Computed values

With Stillinger-Weber (force field), we obtain for Cd1 Hg2 S4 Zn1 in #38 a compression modulus of 67 GPa.
With DFT-PBEsol, we obtain for Al1 Mg1 Pd1 Zr1 in #216 a compression modulus of 110 GPa.